DFT results

Au2PdIn (space group I-4m2, no. 119) was studied in SevenNet-0 (machine-learned potential), where its lowest q = 0 optical phonon frequency ν_opt (minus sign if imaginary) equals 60.88 cm-1.
Within HSE, CrRe3Fe2Al2 (space group Fmmm, no. 69) is found to have a calculated bandgap of 0.00 eV.
K2AuCuS2 (space group C2/m, no. 12) was studied in r²SCAN, where its volume per atom equals 28.9 Å³/atom.
Within r2SCAN0, Cu8Se3O (space group F-43m) (remark: doubtful: the cell and its end members may not have kept one structure) is found to have a ΔH_mix relative to Cu2O (Pn-3m) and Cu2Se (Pn-3m) of 88.52 meV atom⁻¹.
Within HSE06+BSE, Mg6GeO8 (space group Fm-3m, no. 225) (-3% biaxial strain in the (001) plane) is found to have a refractive index at 589 nm including excitonic effects of 1.810.
Within GGA-PBEsol, Be3CdZn2S6 (space group P3m1, no. 156) (remark: without LO-TO splitting) is found to have a highest phonon wavenumber at q = 0 (without LO–TO splitting) of 627 cm-1.
Pb2MgSnSe4 (space group P2/m, no. 10) (+0.75% uniaxial strain along [010]) was studied in CHGNet 0.3.0 (machine-learned potential), where its volume per atom equals 27.1 Å³/atom.
YZrCo3Al (space group R3m, no. 160) was studied in vdW-DF3-opt1, where its density of states N(E) averaged over approximately E_F ± 0.4 eV equals 0.990 states/eV per atom and its ΔH_mix relative to Zr2Co3Al (R-3m) and Y2Co3Al (R-3m) equals 28.92 meV atom⁻¹.